DFT results

Within r²SCAN on HSE06 geometries, the V_C–H_i pair in 4H-SiC (P63mc, hexagonal) (4H polytype, charge 0, spin 1/2, on the quasi-cubic site of C, about Cs symmetry, nucleus: C with 4 Si at 1.88 to 1.90 Å, 1.9 Å from the atom with the most spin) (remark: in a test radical the isotropic part was over 25% off the all-electron value) is found to have a ¹³C isotropic hyperfine parameter a_iso of 35.0 MHz and a dipolar part of the ¹³C hyperfine interaction, (A∥ − A_iso)/2 of 4.32 MHz. Within PBE0-D3(BJ)//ωB97X-D3(BJ), the gas-phase dissociative ionization e⁻ + HfH(iPr)3 → Hf(iPr)3⁺ (rearranged) + H + 2 e⁻ (remark: not checked against measurements) is found to have a minimum energy thermochemically required for the reaction at 0 K of 8.35 eV. Within r²SCAN ΔSCF on HSE06 geometries, a Si atom (bonded to 4 Si at 2.33 to 2.36 Å; 2.1 Å into the Si0.75Ge0.25 from the interface) in a stack of SiO2 on (001)-oriented Si0.75Ge0.25 strained to match the silicon lattice (remark: atoms' shifts narrowly missed their lab check; one small model of the interface; the alloy is an ordered stand-in; the frozen core made Si's shifts 12% too large in test molecules) is found to have a Si 2p binding energy shift relative to the average inside the Si0.75Ge0.25 layer of -0.31 eV. Within r²SCAN + T-matrix and Boltzmann transport, the point defect Be_B in c-BN (charge -1, no free-carrier scattering) (remark: this method missed its lab check on dopants that give free carriers; the defect's scattering is probably a little low) is found to have a kL (300 K, defect conc. 1e17 cm⁻³) of 814 W/(m·K), a lattice component of the thermal conductivity at 300 K with 1 × 10¹⁸ defects per cm³ of 813 W/(m·K), a phonon thermal conductivity at 300 K and a defect density of 1 × 10¹⁹ cm⁻³ of 800 W/(m·K), a κ_latt(300 K) at a defect concentration of 1×10²⁰ cm⁻³ of 704 W/(m·K) and a lattice thermal conductivity at 300 K for a defect concentration of 1 × 10²¹ cm⁻³ of 419 W/(m·K). InAs (F-43m) with Ge replacing 3.12% of the As atoms (5.6×10²⁰ cm⁻³) (periodic array of neutral dopants, at the undoped r2SCAN+rVV10 lattice, no spin-orbit coupling) was studied in HSE06 on r²SCAN geometries (remark: this method missed its lab check), where its calculated dopant-induced band-gap change ΔEg between host-derived band edges equals -0.053 eV. Within r²SCAN + SOC, D022 Al3Hf (D022 structure) (remark: not checked against measurements) is found to have a Fermi surface area (both spin channels included) of 19.9 Å⁻², a ⟨vF⟩ of 7.78 ×10⁵ m/s and an electronic density of states at the Fermi energy, N(EF) of 0.288 states/(eV atom). Within HISS, an O vacancy decorated with NH near the interface of amorphous HfO2 on amorphous In2O3 (6.5 Å into the amorphous In2O3 from interface 1) (remark: one site in one model; a lower structure may be missing; the passivant doesn't stay bonded at the defect; not checked against measurements) is found to have an EB vs. free NH radical, positive if bound, constant charge +2 of 2.56 eV, a BE w.r.t. free NH radical (EF at amorphous In2O3 VB maximum, positive = bound) of 2.56 eV and a binding energy relative to an isolated NH radical (positive if bound) with the Fermi level at midgap of amorphous In2O3 of 2.56 eV. Within RPBE ΔSCF on r²SCAN+rVV10 geometries, a C atom (in C5H5; bonded to H and 2 C, and to Rh of the surface; one of 5 alike) of the adsorbed product of the step RuCp2 → Ru(C5H5)* + C5H5* on adsorbate-free Rh(111) (coverage 1.01 per nm²) (remark: its lab check passed, but had no case like this; the product may have lower forms) is found to have a C 1s core-level binding energy relative to EF (calibrated against one experimental peak) of 284.23 eV. (2,4-dimethylpentadienyl)(ethylcyclopentadienyl)ruthenium adsorbed on a full inhibitor layer of acetylacetone (enol) (bound by Hacac + NH2* → C5H7O2* + NH3; 3.4 per nm²), less one molecule per cell, on amorphous Si3N4, surface groups: 4.3 NH2/nm² + 4.3 NH/nm² (1.16 nm² cell) was studied in transition-state theory on r²SCAN+rVV10 (remark: not checked against measurements; crowded by its periodic images; one patch of a glass that a learned potential made; the slab has a lower form; with estimated vibrations), where its Arrhenius activation energy of molecular desorption at 250 °C equals 0.81 eV, its base-10 logarithm of the Arrhenius A factor for non-dissociative desorption in s⁻¹ at 250 °C equals 18.9, its lg(k_des/s⁻¹), molecular desorption, T = 150 °C equals 9.3, its lg(k_des/s⁻¹), molecular desorption, T = 250 °C equals 11.1 and its lg(k_des/s⁻¹), molecular desorption, T = 350 °C equals 12.4. Within DFT-r2SCAN, an O atom (bonded to 1 In and 2 Ga at 1.85 to 2.09 Å) (the higher in coupling of 2 such) in amorphous indium gallium oxide with an atomic In:Ga ratio of 1:1 (defect-free, quenched sample 4) (remark: such values missed their lab check; a learned potential made the glass) is found to have a ¹⁷O quadrupole coupling constant (C_Q) of 5.11 MHz and an asymmetry parameter η of the electric field gradient tensor of 0.30. N atoms randomly occupying interstitial sites in Al3Sc (Pm-3m, cubic) (2.9 per 100 lattice sites) was studied in DFT-PBEsol, where its d_min(N–N) equals 2.91 Å, its closest N···Sc contact equals 2.11 Å, its closest N···Al contact equals 2.00 Å, its d_min(Sc–Sc) equals 3.89 Å, its closest Sc···Al contact equals 2.80 Å and its d_min(Al–Al) equals 2.83 Å. the gas-phase protolysis Ru(C2H5)Cp(CO)2 + HCOOH → Ru(C2H5)(HCOO)(CO)2 + CpH was studied in transition-state theory with Eckart tunneling on r²SCAN-D4//ωB97X-D3(BJ) (ωB97X-V for some structures) (remark: the same calculation in ωB97M-V missed its lab check on rates), where its log₁₀ of the second-order rate constant (cm³ molecule⁻¹ s⁻¹) in the infinite-pressure limit at 100 °C equals -28.4, its log₁₀ of the second-order rate constant (cm³ molecule⁻¹ s⁻¹) in the infinite-pressure limit at 200 °C equals -25.6, its log₁₀ of the second-order rate constant (cm³ molecule⁻¹ s⁻¹) in the infinite-pressure limit at 300 °C equals -23.8 and its log₁₀ of the second-order rate constant (cm³ molecule⁻¹ s⁻¹) in the infinite-pressure limit at 400 °C equals -22.4. an O vacancy in amorphous InGaZnO4 (mean over 3 sites with 1 Ga + 2 Zn around the O site) was studied in DFT-HSE06 (remark: a learned potential made the glass; not checked against measurements; the RPA puts such levels lower in energy; some of its traps are shallow in r2SCAN, and may ionise in a larger cell), where its (2+/0) thermodynamic transition level below the conduction band edge equals -0.23 eV, its +2/0 defect level depth below the conduction band edge (positive = below EC), after any hop to a lower-energy site in each charge state equals -0.28 eV and its +2/0 thermodynamic charge-state transition level below the conduction band minimum, one site for both charges equals -0.23 eV. Within rev-vdW-DF2//r²SCAN+rVV10, the reaction [C6H6N]* + MoOF4 → F* + [C6H6N]MoOF3 at a full inhibitor layer of aniline (bound by aniline + OH* → C6H6N* + H2O; 4.5 per nm²) on amorphous Al2O3 with 7.2 OH/nm² (1.11 nm² cell) (remark: not checked against measurements; one patch of a glass that a learned potential made; the slab has a lower form) is found to have a ΔE, separated reactants → separated products of -0.19 eV. Within r²SCAN+rVV10, titanium-doped ZrO2 in the polar Pca2_1 phase, Ti on 6.25% of cation sites (clamped to the polar phase's (111) plane at -1% biaxial strain, in its own lowest orientation, one quasi-random Zr30Ti2O64 cell) (remark: not checked against measurements) is found to have a pseudocubic short-axis length of 5.019 Å, an intermediate pseudocubic lattice parameter of 5.048 Å and a long-axis lattice parameter of the pseudocubic cell of 5.239 Å. Within r²SCAN-D4//ωB97X-D3(BJ), gaseous SiH2=NH (name: silanimine) is found to have an adiabatic ionization potential of 9.04 eV. H2_ads → 2 H_ads on Mo(110) (CH2CHCH2 precoverage = 1.8 nm⁻²) (1.12 nm² cell) was studied in rev-vdW-DF2 (remark: not checked against measurements), where its reaction energy with each species adsorbed separately equals -1.11 eV. CH2F2 on mono-H-terminated Si(100)-(2×1), both dimer atoms carrying one H each (coverage 0.85 per nm², intact) was studied in r²SCAN+rVV10, where its E_def,surf equals 0.00 eV, its adsorbate strain energy (distortion/interaction analysis) equals 0.00 eV, its adsorbate-surface interaction energy relative to the deformed fragments equals -0.22 eV, its Ec^nl contribution to E_ads equals -0.14 eV, its ΔZPE of adsorption equals 0.02 eV and its largest harmonic wavenumber of the adsorbed species equals 3112 cm-1. Within DFT-HSE06, interstitial Mo in YAG (Y3Al5O12) (Ia-3d) (remark: a lower state may be missing; this method missed its lab check on levels) is found to have a ZPL energy for electron capture by the +4 charge state of 3.66 eV, a Franck-Condon shift dFC for capture of an electron by a center of charge +4 of 1.16 eV, a mean phonon energy of the q → q − 1 electron-capture transition with q = +4 of 82 meV, a lower-bound estimate of the Huang–Rhys parameter S for electron trapping in charge state +4 of 14.1, a classical nonradiative multiphonon (NMP) barrier for electron capture in charge state +4 of 1.35 eV and an emission peak energy for radiative electron capture in charge state +4 of 2.50 eV. Vacancy-mediated cobalt diffusion on the titanium sublattice in Ti2CN (I41/amd, tetragonal) (an ordered alloy) was studied in PBEsol on r²SCAN geometries (remark: not checked against measurements; activation energies built on it missed their lab check), where its Em (3D) equals 3.76 eV and its highest transition-state energy among the impurity hops, referenced to the ground-state impurity–vacancy complex equals 2.13 eV. MoSi2 (I4/mmm, tetragonal) (C11b structure, under a constant hydrostatic pressure of 4 GPa, in tension along [100], other stresses relaxed, stress and strain counted from the hydrostatic state) was studied in DFT-r2SCAN (remark: past the first instability in r2SCAN), where its lateral strain normal to both the tensile axis and [010] at 15% elongation equals -1.7 %, its lateral strain normal to both the tensile axis and [010] at 16.2% elongation equals -1.8 %, its lateral strain normal to both the tensile axis and [010] at 17.5% elongation equals -1.9 % and its lateral strain normal to both the tensile axis and [010] at 20% elongation equals -1.7 %. the reactant complex of the gas-phase reaction Ru(chd)(CO)2 + SiH(OSiH3)3 → RuH(Si(OSiH3)3)(chd)(CO)2 (singlet; second reactant: a molecular model of a hydride; surface modeled: silica; chd: 1,3-cyclohexadiene) was studied in ωB97M-V//ωB97X-D3(BJ) (remark: not checked against measurements), where its H − H(separated reactants) at 298 K equals -66.6 kJ mol⁻¹. Within RPBE on rescaled rev-vdW-DF2 geometries, In in place of one Cu atom 1.2 Å below the Cu(110) surface (remark: the same calculation in rev-vdW-DF2 missed its lab check on pure metals) is found to have a ΔE_sub (In from InH3(g) − 3/2 H2(g), Cu to Cu(s)) of -1.74 eV and a segregation energy E_seg with respect to the same type of site at a depth of 3.7 Å (negative if this site is favoured) of -0.41 eV. AuCu3-type ScPd3 (r2SCAN structure) was studied in DFT-r2SCAN, where its specific Sharvin conductance, (001) plane equals 0.580 ×10¹⁵ S/m², its specific Sharvin conductance, (110) plane equals 0.628 ×10¹⁵ S/m² and its specific Sharvin conductance, (111) plane equals 0.660 ×10¹⁵ S/m². Within LC-ωPBE-D3(BJ)/SMD//B3LYP-D4, the aqueous cleavage of the Zr-N bond of Zr(OH)3-NHZr(OH)3 (a cluster model of the oxidised surface of a nitride of Zr) by H2O2 (keeping its O-O bond) (3 further explicit waters, etchant at 1 mol/L, a path on which the metal first binds the new group) (remark: this method missed its lab check; the change with temperature is unreliable; the metal has fewer neighbors than in many solids, so may react far more easily than its film; the metal may hold too few waters; ωB97M-V's barriers on metals are below measured ones; forms with a further bridge, which can be much lower, were left out) is found to have a log10 of the reaction rate per bond in 1/s from the Eyring equation at 80 °C with 1 M etchant of 4.7. Within RPBE//rev-vdW-DF2, the decomposition SiF4* → SiF3* + F* over Si-terminated PtSi(011), indexed with b < a < c is found to have a transition-state energy relative to the gas-phase reactant of 1.15 eV. Within PBE0-D3(BJ)//ωB97X-D3(BJ), the gas-phase dissociation SiH2(SMe) → SiH(SMe) + H (remark: not checked against measurements) is found to have a bond strength (BDE, 0 K) of 2.28 eV. Within r²SCAN+rVV10, polar orthorhombic (Pca21) ZrO2 ((011) film at -2% biaxial strain, single domain, axis 1 the long one and 3 along the polarization as counted from fluorite) (remark: not checked against measurements) is found to have a d33,eff of a clamped film along the film normal of -1.43 pm/V. Within DFT-r2SCAN, interstitial H near the interface of amorphous HfO2 on amorphous InGaZnO4 (1.8 Å into the amorphous HfO2 from interface 1, bonded to 1 O at charge +1, bonded to 1 In + 1 Zn at charge -1, Fermi level at the VBM of amorphous InGaZnO4, against H2 molecules) (remark: one site in one model; its depth differs with its charge; not checked against measurements) is found to have a formation energy of the -1 charge state of 3.36 eV. The reaction OctSH → C8H17S* + H* (by C-H scission; OctSH = 1-octanethiol) on bare W(110) (1.48 nm² cell) was studied in rev-vdW-DF2//r²SCAN+rVV10 (remark: r2SCAN+rVV10 missed its lab check on barriers; crowded by its periodic images), where its transition-state energy relative to the adsorbed state equals 0.83 eV and its TS energy relative to separated reactants equals -1.44 eV. The point defect Na_In in cubic InAs (F-43m, cubic) (with the pure elements as reservoirs) was studied in rev-vdW-DF2 with HSE06 band edges (remark: not checked against measurements), where its defect formation enthalpy with the Fermi energy at midgap equals 1.93 eV and its stable charge state q at midgap EF equals -1 e. the gas-phase dissociative ionization e⁻ + GaH3(C2H4) → GaH3 + C2H4⁺ + 2 e⁻ was studied in r²SCAN-D4//ωB97X-D3(BJ) (remark: not checked against measurements), where its minimum energy thermochemically required for the reaction at 0 K equals 10.59 eV.